Computed values

monoclinic In$_2$GeSiO$_7$ in Cm, no. 8, -1% uniaxial strain along [100] by DFT-PBEsol -> computed E$_g$^dir 2.523 eV
rhombohedral GeSi$_3$C$_6$ in R3m, no. 160, at 2 GPa by GFN1-xTB (tight binding) -> volume 10.5 Å³/atom